Compound  Symmetry  Functional  Formation energy per atom [eV atom⁻¹]  experiment
Bi2O3 (bismuth(III) oxide)  Fd-3m  r2SCAN+rVV10  -1.30  Bi2O3 (P21/c): formation enthalpy -573.9 kJ/mol, or -1.19 eV/atom
Mn2HF3  Amm2  r2SCAN+U  -2.19  -